DFT results

| compound | space group | system | method | electronic DOS in a window of about ±0.4 eV centered on the Fermi energy [states/eV per atom] |
|---|---|---|---|---|
| Pd4PtNiGe3 | P1, triclinic | neutral Ge-site vacancy (V_Ge) (site 1 of 3), cell size N_atoms = 27 | N12 | 0.399 |
| Sc3Ni4P4 | C2/m, monoclinic | neutral P-site vacancy (V_P) (6-fold site), cell size N_atoms = 33 | HSE06 | 0.271 |